Computed values

crystal	symmetry	functional	result
copper chromium diselenide (CuCrSe₂)	R3m	PBEsol+SOC	N(E) within ~0.2 eV of E_F 0.179 states/eV per atom; highest spin moment of any atom 2.983 μ_B; highest atom-resolved orbital moment m_L in absolute value 0.004 μ_B
Zn₂PtTa	P4mm	r2SCAN+SOC	N(E) within ~0.2 eV of E_F 0.281 states/eV per atom; mean Fermi speed 5.879 10⁵ m/s